Computed values

In-Ga-Zn oxide (amorphous, 3:1:1 metal atomic ratio), O atom (bonded to 4 In at 2.14 to 2.37 Å), no defects, quench #6
functional: DFT-r2SCAN
remark: such values missed their lab check; a learned potential made the glass
C_Q(¹⁷O): -2.92 MHz
quadrupolar asymmetry parameter ηQ: 0.22

θ-aluminium oxide, nearest-neighbor Mg(Al)–Mg(Al) pair, energetically preferred configuration in each charge state
functional: DD-r2SCAN
remark: the pair may not be bound; not checked against measurements
relaxation volume of the defect with charge -1, electron chemical potential at the VBM: 11.5 Å³
Ω_rel for q = -1 with EF at the conduction-band minimum: 4.3 Å³

interstitial Co in amorphous Al₃O₃N, q = +3 e, Fermi level in mid-gap, arithmetic mean over the global-minimum sites of the cells
functional: PBEsol on r2SCAN geometries
remark: not checked against measurements; a learned potential made the glass
dissolution energy relative to bulk Co: 3.86 eV
incorporation energy relative to an isolated Co atom: -1.96 eV

hydroxylated m-HfO₂(001) at a bridging OH coverage of 7.6 nm⁻², C atom (bonded to 2 O and C) of intact adsorbed acetic acid, coverage = 0.95/nm2
functional: r2SCAN on r2SCAN+rVV10 geometries
remark: at best metastable, as a reacted form is lower
Q_Bader of C (ground state): 1.61 e

AlMe2(OiPr) adsorbed on bare GaAs(110), molecular adsorption, coverage 0.74 nm⁻²
functional: r2SCAN+rVV10
d_min(Al_ads-As_surf): 2.60 Å
d_min(O_ads-Ga_surf): 2.02 Å
largest change in aluminum-oxygen bond length on adsorption: 0.154 Å
largest change in carbon-oxygen bond length on adsorption: 0.060 Å
largest change in aluminum-carbon bond length on adsorption: 0.028 Å

OH-terminated SiO₂(101) (α-cristobalite, single silanols, 4.9 OH nm⁻²), etch step (*O)SiF(CH3)2 + HF(g) → *OH + SiF2(CH3)2(g) (HF breaking the last Si-O back bond), cell area 1.63 nm²
functional: transition-state theory on rev-vdW-DF2//r2SCAN+rVV10
remark: r2SCAN+rVV10 missed its lab check on barriers
decadic logarithm of the barrier-crossing frequency per vacant site in s⁻¹ from the gas at 1 Torr and 25 °C: -6.2
decadic logarithm of the barrier-crossing frequency per vacant site in s⁻¹ from the gas at 1 Torr and 250 °C: -2.4
decadic logarithm of the barrier-crossing frequency per vacant site in s⁻¹ from the gas at 1 Torr and 600 °C: -0.3
log10 of the rate constant in s⁻¹ for reaction from the adsorbed state at 25 °C: -5.5
log10 of the rate constant in s⁻¹ for reaction from the adsorbed state at 250 °C: 2.5
log10 of the rate constant in s⁻¹ for reaction from the adsorbed state at 600 °C: 6.8

rutile GeO2 (space group P42/mnm), W on Ge's site, charge +1, 1 unpaired electron
functional: DFT-HSE06
W-O bond length (2 nearest O atoms): 1.93 Å
harmonic tungsten–oxygen stretch constant for the 2 closest oxygen atoms: 9.6 eV/Å²
interatomic distance r(W–O) to the 3rd through 6th closest O atoms: 1.94 Å
k_stretch(W–O) for the 3rd–6th nearest O: 13.0 eV/Å²

Ru(acac)3 adsorbed on Ru(0001) precovered with 5.0 CH3 per nm², 1.59 nm² cell, acac: acetylacetonate
functional: rev-vdW-DF2
d_min(H–Ru), adsorbate H to surface Ru: 2.01 Å
d_min(O–Ru), adsorbate O to surface Ru: 2.09 Å
d_min(C–Ru), adsorbate C to surface Ru: 2.19 Å
maximum C–C bond distance in the adsorbate: 1.52 Å
longest Ru–O bond in the adsorbed species: 2.08 Å
longest C–O bond in the adsorbed species: 1.42 Å

clean Ni(111), ordered monolayer of the amine C12H27N (R-NH2 → RNH2*, R = dodecyl), 3.85 molecules/nm², 1 per cell
functional: rev-vdW-DF2
remark: this kind of calculation missed its lab check; such changes were mostly too negative
work-function modification Δϕ due to the coating: -2.70 eV

gallium zinc oxide (amorphous, 1 Ga per 2 Zn), Zn atom (bonded to 4 O; to 5 O without the defect; 3.64 Å from the defect) at interstitial H (charge +1; as a hydroxyl; nearest metals Zn at 2.2 Å, Ga at 2.5 Å, Zn at 2.5 Å, Zn at 2.9 Å and Ga at 3.0 Å)
functional: LAK on r2SCAN geometries
remark: such values missed their lab check; a learned potential made the glass
electric quadrupole interaction constant C_Q(⁶⁷Zn): -21.4 MHz

aqueous species Ge(C₉H₆NO)(OH)₄⁻, octahedral, singlet, ligand bound by 1 phenolic O and 1 ring N; ligand, in any protonation state: 8-hydroxyquinolinate
functional: B3LYP-D4/C-PCM with 12 explicit outer waters
mean bond length from Ge to the ligand's phenolic O: 2.000 Å
average distance from germanium to the nitrogen donor in the ligand's ring: 2.096 Å
mean Ge–O(hydroxo) distance: 1.878 Å
total number of HBs donated to the outer solvating waters: 4
H-bond count with outer waters (solute as acceptor): 6

Si(110) with a full monolayer of H, one bound to each top Si atom, surface Si atom (bonded to 2 Si, and to 2 Cl of the adsorbate; 1.2 Å above the adsorbate-free surface's top heavy atom) beside reacted Cl2 (split into 2 × Cl (on Si)), coverage = 0.80/nm2
functional: PBEsol ΔSCF on r2SCAN+rVV10 geometries
remark: other products may be lower
Si 2p3/2 binding energy (referenced to the vacuum level of the adsorbate-free surface, calibrated to one measured line): 105.98 eV
XPS chemical shift of Si 2p3/2 from the substrate component: 1.95 eV

germanium-I, nearest-neighbor As(Ge)–C(Ge) pair, total spin moment of 1 μB in the 0 charge state and 0 μB in the -1 charge state
functional: DFT-HSE06
remark: the pair isn't bound at some charges; from an extrapolated curve; such barriers missed their lab check, and real ones can be far lower
classical electron capture barrier at charge 0 from the configuration coordinate diagram: 0.01 eV
hole capture barrier Eb (classical, CCD, initial charge state q = -1): 0.47 eV

indium zinc oxide (amorphous, 2 In per 1 Zn), hydroxyl's O at interstitial H (charge +1)
functional: r2SCAN with a full core hole
remark: such values missed their lab check; a learned potential made the glass; some sites aren't minima in HSE06; some sites include a lasting rearrangement of the glass
standard deviation (1σ) of the O K-edge absorption centroid shift over 32 sites: 0.22 eV
O K-edge XAS centroid shift versus the same atom in the defect-free cell, averaged over 5 sites with 2 In neighbours: 1.00 eV
shift in the centre of gravity of the O K-edge absorption with respect to the same atom in the absence of the defect, mean across the 10 sites with 2 In and 1 Zn bonded neighbours: 1.09 eV
O K-edge XAS centroid shift versus the same atom in the defect-free cell, averaged over 10 sites with 3 In neighbours: 0.97 eV
shift in the centre of gravity of the O K-edge absorption with respect to the same atom in the absence of the defect, mean across the 3 sites with 1 In and 1 Zn bonded neighbours: 1.22 eV
shift in the centre of gravity of the O K-edge absorption with respect to the same atom in the absence of the defect, mean across the 4 sites with 1 In and 2 Zn bonded neighbours: 0.84 eV

heavily bromine-doped ZnTe (F-43m, 1.1×10²¹ dopant atoms/cm³ on 6.25% of the tellurium sites), regular array of uncharged dopant atoms, r2SCAN+rVV10-optimized cell of the undoped host, spin-orbit effects omitted
functional: HSE06 on r2SCAN geometries
remark: not checked against measurements
EV(doped) − EV(undoped) with the host cores aligned: -0.128 eV
band-unfolding weight of the VBM state: 94 %
Br character at the top of the valence band: 1.2 %
host-core-aligned shift of the conduction band minimum (CBM) with doping: -0.330 eV
conduction-band-edge spectral weight after doping: 87 %
Br share of the CB edge: 3.8 %

B-doped silica glass with B/Si = 4/15 (simulated as Si₃₀B₈O₇₂), one CO2 molecule, at one cell's bottleneck, in a ring of 6 Si, 1 B and 7 O atoms, centred 1.88 Å from the nearest atom of the undisturbed glass, closest contact C to O 2.43 Å
functional: rev-vdW-DF2 on r2SCAN+rVV10 geometries
remark: not checked against measurements; the glass is a bond-switching model
permeation barrier (highest point on the lowest-barrier path through the glass, relative to the free gas): 1.14 eV
migration energy Em (deepest site to the peak of the lowest-barrier path across the glass): 1.53 eV

gas-phase reaction CoCl₂ + (CH₃)₃CNH₂ → Co((CH₃)₃CNH)Cl + HCl
functional: PW6B95-D3(BJ)//ωB97X-D3(BJ)
remark: the same calculation in ωB97M-V missed its lab check on transition metals' reaction enthalpies
heat of reaction ΔH at 298 K: 76.6 kJ mol⁻¹

In-Ga-Zn oxide (amorphous, 4:1:1 metal atomic ratio), O atom (bonded to 3 In and 1 Zn; 2.81 Å from the defect) at an O vacancy (charge 0; the missing O was bonded to 2 In, 1 Ga and 1 Zn; nearest metals Zn at 1.7 Å, Ga at 2.0 Å, In at 2.4 Å, In at 2.6 Å and Ga at 3.2 Å)
functional: DFT-r2SCAN
remark: such values missed their lab check; a learned potential made the glass
C_Q(¹⁷O): 4.72 MHz
quadrupolar asymmetry parameter ηQ: 0.41

gaseous IrO2F, name: fluorodioxoiridium
functional: G0W0@ωB97X-D3(BJ)//ωB97X-D3(BJ)
remark: not checked against measurements
electron binding energy of occupied level 7, numbered downward from the highest with degenerate levels taken together: 16.4 eV
electron binding energy of occupied level 8, numbered downward from the highest with degenerate levels taken together: 16.8 eV
electron binding energy of occupied level 9, numbered downward from the highest with degenerate levels taken together: 17.5 eV
electron binding energy of occupied level 10, numbered downward from the highest with degenerate levels taken together: 17.8 eV
electron binding energy of occupied level 11, numbered downward from the highest with degenerate levels taken together: 30.3 eV
electron binding energy of occupied level 12, numbered downward from the highest with degenerate levels taken together: 31.6 eV

Ta(CH₃OH)(CH₃O)₄(NH₂) adsorbate on an ε-TaN(101̄1) slab with N termination
functional: rev-vdW-DF2
remark: some starts fell apart, so it may be short-lived
internal Ta-N bond length of the adsorbate: 2.22 Å

Si vacancy near the interface of a Hf₀.₅Zr₀.₅O₂/SiO₂ stack on Si(001), Si region, 1.7 Å from its upper (001) boundary with SiO₂ (interface no. 1), 4 Si in the site's first coordination shell
functional: DFT-r2SCAN
remark: one site in one model; a nearby site is lower; a lower state of another sort isn't counted; includes a wider rearrangement of the stack; not converged with the cell's size; the same calculation in HSE06 missed its lab check
effective correlation energy U for defect charge q = -1: 0.17 eV

GaAs (F-43m) with Ca on 1.56% of the Ga sites (3.4×10²⁰ cm⁻³), periodic array of neutral dopants, at the undoped r2SCAN lattice, no spin-orbit coupling
functional: DFT-r2SCAN
remark: not checked against measurements
doped-to-undoped band velocity ratio at the Fermi surface, corrected for supercell band folding: 0.73
unfolded spectral weight at the Fermi level: 72 %
contribution of calcium orbitals to the band on the Fermi surface (FS): 3.3 %
Fermi-surface band character from the original atom on the dopant site, before substitution: 0.4 %

amorphous In-Zn oxide (In:Zn = 1:3), O atom (bonded to 3 In and 1 Zn at 1.88 to 2.36 Å), defect-free, quenched sample 6
functional: HSE06 on r2SCAN geometries
remark: such values missed their lab check; a learned potential made the glass
C_Q(¹⁷O): 3.09 MHz

pristine MgO(100), ordered monolayer of the phosphonic acid C12H27O3P (R-PO(OH)2 → RPO3H* + H*, R = dodecyl, H* on a surface anion), 3.79 molecules/nm², 1 per cell
functional: rev-vdW-DF2
remark: this kind of calculation missed its lab check
adlayer thickness from the outermost atom of the uncoated surface to that of the adsorbates, disregarding hydrogen: 13.3 Å

zircon-type hafnium orthosilicate, nearest-neighbor F(O)–Y(Hf) pair, charge 0, atom: Y with 7 O at 2.15 to 2.39 Å and 1 F at 2.32 Å, part of the defect
functional: DFT-r2SCAN
QTAIM atomic charge of Y in the ground state: 2.29 e

amorphous In-Ga-Zn oxide (In:Ga:Zn = 2:2:1), O atom (neighbours Zn at 2.05 Å (which has 4 O), In at 2.14 Å (6 O), In at 2.15 Å (5 O), In at 2.18 Å (6 O)), defect-free, quenched sample 8, 1 eV broadening, energy scale calibrated to ZnO's measured peak
functional: r2SCAN with half a core hole
remark: such values missed their lab check; a learned potential made the glass
O K-edge onset energy (σ = 0.25 Mb): 531.65 eV
O K-edge XAS centroid (528–548 eV): 538.60 eV
O K-edge XAS peak position (1st of 2 peaks): 534.0 eV
energy position of oxygen K-edge XANES peak 2 of 2: 539.1 eV

magnesium difluoride (space group P4₂/mnm), rutile-type, [110] uniaxial tension, all other stress components relaxed
functional: DFT-r2SCAN
relative change in volume ΔV/V0 under 1% tensile strain: 0.7 %
relative change in volume ΔV/V0 under 2.5% tensile strain: 1.8 %
relative change in volume ΔV/V0 under 5% tensile strain: 3.6 %
relative change in volume ΔV/V0 under 7.5% tensile strain: 5.6 %

cubic cadmium(II) telluride, nearest-neighbor P(Te)–Hᵢ pair, net charge 0 e
functional: DFT-r2SCAN
mean QTAIM charge q(Cd) of 3 atoms 2.8 Å from the centre of the defect: 0.61 e
Bader charge of one Cd atom 3.1 Å from the defect center: 0.59 e
mean QTAIM charge q(Te) of 3 atoms 4.4 Å from the centre of the defect: -0.59 e
mean QTAIM charge q(Te) of 4 atoms 4.6 Å from the centre of the defect: -0.60 e
mean QTAIM charge q(Te) of 3 atoms 4.9 Å from the centre of the defect: -0.60 e

In-Ga-Zn oxide (amorphous, 3:1:2 metal atomic ratio), In atom (bonded to 6 O; 3.62 Å from the defect) (the lower in shift of 2 such) at interstitial H (charge -1; as H on metal; nearest metals Ga at 1.7 Å, In at 1.9 Å, In at 2.3 Å, Zn at 3.2 Å and Ga at 3.5 Å)
functional: DFT-r2SCAN
remark: not checked against measurements; a learned potential made the glass; usually not the lowest form at this charge; without the cell's charged background, about 0.2 eV higher per unit of positive charge; with the core hole its sign may differ
In 1s binding energy shift in the initial-state approximation, relative to the In mean in the pristine film: -0.31 eV
defect-induced initial-state shift in the In 1s binding energy of the same atom: -0.22 eV

surface reaction Ta(CH₃)₃Cl₂* → Ta(CH₂)(CH₃)₂Cl₂* + H* on silicon-terminated TaSi₂(101̄2) precovered with 6.5 CH₃/nm², supercell area of 1.53 nm²
functional: optB88-vdW//rev-vdW-DF2
remark: the same calculation in rev-vdW-DF2 missed its lab check on clean surfaces' barriers; the surface itself rearranges; the layer rearranges into a higher form than its reference, and a lower one may exist; a lower path, on which other bonds change too, may exist; it binds differently on the clean surface
difference in gas-referenced transition-state energy between the covered and clean surfaces (covered − clean): 1.72 eV

the reaction Ru(C6H6)(chd)* → Ru(chd)* + C6H6* on Al-terminated RuAl(100) precovered with 6.2 CH3 per nm², 1.61 nm² cell, chd: 1,3-cyclohexadiene
functional: rev-vdW-DF2
remark: this method missed its lab check on clean surfaces' barriers
activation energy from the adsorbed reactant: 1.79 eV
transition-state energy relative to the gas-phase reactant: 1.01 eV

rhombohedral InGaZnO₄ (R3m) with Lu substituting for 11.1% of the Zn (1.4×10²¹ dopants per cm³), non-SOC calculation, crystal with distinct Ga and Zn layers, ordered array of charge-neutral dopants, undoped lattice constants from r2SCAN
functional: LAK on r2SCAN geometries
remark: not checked against measurements
EF − EC (rigid-band approximation, undoped host at the same electron concentration): 1.309 eV
density of states at the Fermi energy for a rigid-band model of the pristine host with equal electron density: 2.1e+21 per eV per cm³